Calculated properties

Q: What does DD-r²SCAN give for a Ta interstitial defect in m-HfO₂ (net spin 0 μB at charge +3 and 1 μB at charge +2) (remark: the spin is unsure)?
A: The E(+3/+2) - E_VBM is 3.80 eV and the E_CBM - E(+3/+2) is 2.78 eV.

Task: estimate the transition-state theory on rev-vdW-DF2//r²SCAN+rVV10 result for tricarbonyl(trimethylenemethane)ruthenium adsorbed on a full inhibitor layer of acetic acid (bound by AcOH → C2H3O2* + ½ H2; 7.4 per nm²) on pristine W(110) (1.48 nm² cell, gas at 10 Pa) (remark: not checked against measurements; with estimated vibrations).
Answer: log10(equilibrium coverage) of the molecularly adsorbed species at 250 °C, as a fraction of sites and with reactions neglected -11.5

Q: What does PBE0-D3(BJ)//ωB97X-D3(BJ) give for electron-impact dissociative attachment of HfCl₃(NiPr₂) gas forming HfCl₂(NiPr₂) and Cl⁻ (remark: not checked against measurements)?
A: The thermodynamic threshold (T = 0 K) is 1.81 eV.

Q: What does r²SCAN+rVV10 give for the reaction H(surface) + HI(g) → I(surface) + H2(g) on Ge(111):H, one H on each top Ge atom, after substituting I for 7.2 H per nm² (1.25 nm² cell) (remark: this method missed its lab check on metals)?
A: The mean energy of reaction for building up this coverage from zero is -0.83 eV and the avg. reaction energy, initial coverage 4.8 nm⁻², final coverage as stated is -0.59 eV.

Task: estimate the DFT-LDA result for wurtzite-type Al₀.₇₅Sc₀.₂₅N doped with silicon on 4.17% of the cation sites and carbon on 4.17% of the anion sites (stress-free, one quasi-random Al34Sc12Si2C2N46 cell) (remark: the same calculation in r2SCAN+rVV10 missed its lab check).
Answer: εxx^∞ (x ⊥ c) 5.27 and optical dielectric constant along the c-axis 5.58

Task: estimate the ωB97M-V//ωB97X-D3(BJ) result for the gas-phase dissociative electron attachment e⁻ + Si(NMe2)3(OiPr) → Si(NMe2)2(OiPr) + NMe2⁻ (remark: not checked against measurements).
Answer: thermodynamic threshold (T = 0 K) 3.92 eV

Q: What does HISS give for a Si dangling bond (backed by three Si) with added Cl near the interface of Al2O3 on Si(001) (0.9 Å into the Si from interface 1, the upper (001) face of Si against Al2O3) (remark: one site in one model; the site was built around H, so may be tight; a lower structure may be missing; not checked against measurements)?
A: The E_bind of Cl (isolated-atom reference, positive = stable against loss of the atom), same charge -1 with and without the atom is 1.53 eV.

Q: What does DFT (PBEsol) give for the [011]-oriented step edge on the (100) face of cubic Rh (space group Fm3̄m) (unreconstructed, one layer high, from the vicinal (5 -1 1) surface with terraces 6.7 Å wide, for the Rh atom with 8 neighbours within 3.20 Å)?
A: The outward displacement from the bulk position normal to the vicinal surface is -0.09 Å, the average bond length change relative to bulk is -1.4 % and the centre of gravity of the occupied d states referenced to the Fermi energy is -2.44 eV.

Q: What does RPBE//r²SCAN+rVV10 give for the reaction O-Hf(NEt2)3* → O-Hf(NHEt)(NEt2)2* + CH2=CH2 (alkene elimination; following O-H* + Hf(NEt2)4 → O-Hf(NEt2)3* + HNEt2; the grafted Hf is bonded to one O and one OH of the surface) on α-cristobalite SiO₂(101) with 4.9 single Si-OH groups per nm² (1.63 nm² cell) (remark: not checked against measurements)?
A: The overall reaction energy, products separated is 0.28 eV, the reaction energy to separated products at the most favourable site found is 0.04 eV, the reaction energy ΔE before by-product desorption, products adsorbed is 0.66 eV and the energy required to desorb the gaseous product is -0.38 eV.

Q: What does r²SCAN with HSE06 band edges give for a substitutional Ce impurity at the Zr site in polar orthorhombic ZrO₂ (remark: the carriers may be the host's own; a charge may not be stable; a further charge may be stable; not checked against measurements)?
A: The max. stable charge state q is 2 e.

Q: What does HSE06 hybrid DFT give for interstitial O in cubic Y2O3 (space group Ia-3) (charge +1, spin 1/2, about C1 symmetry, nucleus: Y with 7 O at 2.18 to 2.33 Å, 2.31 Å from the atom with the most spin) (remark: the isotropic part lacks core polarization)?
A: The ⁸⁹Y hyperfine A-tensor eigenvalue of smallest magnitude is 2.12 MHz, the intermediate-magnitude principal value of the ⁸⁹Y hyperfine tensor is 2.28 MHz and the ⁸⁹Y principal hyperfine coupling constant (largest in magnitude) is 2.49 MHz.

Q: What does r²SCAN+SOC give for orthorhombic YRuSi (yttrium ruthenium silicide) (space group Pnma) (r2SCAN structure, axes b < a < c)?
A: The Sharvin conductance per unit area through the (001) plane is 0.424 ×10¹⁵ S/m², the Sharvin conductance per unit area through the (100) plane is 0.295 ×10¹⁵ S/m², the Sharvin conductance per unit area through the (010) plane is 0.549 ×10¹⁵ S/m², the Sharvin conductance per unit area through the (110) plane is 0.493 ×10¹⁵ S/m², the Sharvin conductance per unit area through the (101) plane is 0.370 ×10¹⁵ S/m² and the Sharvin conductance per unit area through the (011) plane is 0.526 ×10¹⁵ S/m².